With r²SCAN+rVV10, we obtain for C₉H₆Br₃N (P1̄) an average Bader volume per C atom of 9.7 Å^3, an average Bader volume per H atom of 6.5 Å^3, an average Bader volume per N atom of 11.0 Å^3 and an average Bader volume per Br atom of 34.7 Å^3. With DFT-r2SCAN, we obtain for ZnY₈ (I4/mmm) an average Bader volume per Y atom of 29.2 Å^3 and an average Bader volume per Zn atom of 38.2 Å^3. Calculations on SnPt₂LaSb (P4/nmm) with DFT-r2SCAN yield an average Bader volume per La atom of 22.8 Å^3, an average Bader volume per Pt atom of 24.7 Å^3, an average Bader volume per Sn atom of 20.2 Å^3 and an average Bader volume per Sb atom of 21.2 Å^3. With r²SCAN+U, we obtain for PdMnBa₂O₆ (R3̄m) an average Bader volume per Ba atom of 21.8 Å^3, an average Bader volume per Mn atom of 6.7 Å^3, an average Bader volume per Pd atom of 10.7 Å^3 and an average Bader volume per O atom of 12.1 Å^3. With DFT-r2SCAN, we obtain for BiPdMg₂ (P4/mmm) an average Bader volume per Mg atom of 6.9 Å^3, an average Bader volume per Pd atom of 32.7 Å^3 and an average Bader volume per Bi atom of 37.8 Å^3. With DFT-r2SCAN, we obtain for Sr3CaRe2N6 (P-3m1) an average Bader volume per Sr atom of 19.4 Å^3, an average Bader volume per Ca atom of 11.7 Å^3, an average Bader volume per Re atom of 22.4 Å^3 and an average Bader volume per N atom of 18.7 Å^3. Calculations on In₂ZrY (Cmmm) with DFT-r2SCAN yield an average Bader volume per Y atom of 17.4 Å^3, an average Bader volume per Zr atom of 20.3 Å^3 and an average Bader volume per In atom of 29.1 Å^3. With DFT-r2SCAN, we obtain for TaNbO5 (P21/c) an average Bader volume per Ta atom of 12.5 Å^3, an average Bader volume per Nb atom of 9.0 Å^3 and an average Bader volume per O atom of 18.1 Å^3. With r²SCAN+rVV10, we obtain for Cs2RbYBr6 (P21/c) an average Bader volume per Cs atom of 40.7 Å^3, an average Bader volume per Rb atom of 27.9 Å^3, an average Bader volume per Y atom of 14.6 Å^3 and an average Bader volume per Br atom of 44.5 Å^3. Calculations on CoMn₂Hf₃ (Pmmm) with DFT-r2SCAN yield an average Bader volume per Hf atom of 14.8 Å^3, an average Bader volume per Mn atom of 17.4 Å^3 and an average Bader volume per Co atom of 17.9 Å^3. Calculations on CuRuYLa (F4̄3m) with DFT-r2SCAN yield an average Bader volume per La atom of 21.4 Å^3, an average Bader volume per Y atom of 16.0 Å^3, an average Bader volume per Ru atom of 28.2 Å^3 and an average Bader volume per Cu atom of 20.7 Å^3. With DFT-r2SCAN, we obtain for inverse perovskite AlSc₃N an average Bader volume per Sc atom of 11.9 Å^3, an average Bader volume per Al atom of 35.3 Å^3 and an average Bader volume per N atom of 14.4 Å^3. With r²SCAN+rVV10, we obtain for Tl2MnUTe4 (P2/m) an average Bader volume per Tl atom of 31.7 Å^3, an average Bader volume per Mn atom of 14.8 Å^3, an average Bader volume per U atom of 22.9 Å^3 and an average Bader volume per Te atom of 39.7 Å^3. With DFT-r2SCAN, we obtain for WTa₂Ge₆ (C222) an average Bader volume per Ta atom of 14.5 Å^3, an average Bader volume per W atom of 16.4 Å^3 and an average Bader volume per Ge atom of 16.0 Å^3. Calculations on BeY₄I₅ (C2/m) with r²SCAN+rVV10 yield an average Bader volume per Y atom of 18.3 Å^3, an average Bader volume per Be atom of 29.7 Å^3 and an average Bader volume per I atom of 44.3 Å^3. With r²SCAN+U, we obtain for FeCaSi₂O₆ (P1̄) an average Bader volume per Ca atom of 11.8 Å^3, an average Bader volume per Fe atom of 10.1 Å^3, an average Bader volume per Si atom of 2.8 Å^3 and an average Bader volume per O atom of 15.6 Å^3. Calculations on Pd₃MgY₃ (Cmcm) with DFT-r2SCAN yield an average Bader volume per Y atom of 17.1 Å^3, an average Bader volume per Mg atom of 8.2 Å^3 and an average Bader volume per Pd atom of 31.9 Å^3. Calculations on C₂₂H₁₄Cl₂F₄N₆O₂Zn (C2) with r²SCAN+rVV10 yield an average Bader volume per F atom of 15.3 Å^3. Calculations on MnRaCl₅ (Cc) with r²SCAN+U+rVV10 yield an average Bader volume per Ra atom of 30.4 Å^3, an average Bader volume per Mn atom of 9.9 Å^3 and an average Bader volume per Cl atom of 27.7 Å^3. Calculations on ZrPd (Pmma) with DFT-r2SCAN yield an average Bader volume per Zr atom of 14.8 Å^3 and an average Bader volume per Pd atom of 21.8 Å^3. With DFT-r2SCAN, we obtain for PtZrHf (P4/mmm) an average Bader volume per Hf atom of 17.0 Å^3, an average Bader volume per Zr atom of 16.0 Å^3 and an average Bader volume per Pt atom of 24.7 Å^3. Calculations on Zn₈PdTi₂ (C2/m) with DFT-r2SCAN yield an average Bader volume per Ti atom of 12.0 Å^3, an average Bader volume per Pd atom of 17.8 Å^3 and an average Bader volume per Zn atom of 14.7 Å^3. Calculations on Co₃Fe₁₃ (Amm2) with DFT-r2SCAN yield an average Bader volume per Fe atom of 11.5 Å^3 and an average Bader volume per Co atom of 11.8 Å^3. Calculations on Nb₅SrO₁₃ (Pbcm) with DFT-r2SCAN yield an average Bader volume per Sr atom of 18.9 Å^3, an average Bader volume per Nb atom of 9.3 Å^3 and an average Bader volume per O atom of 14.0 Å^3.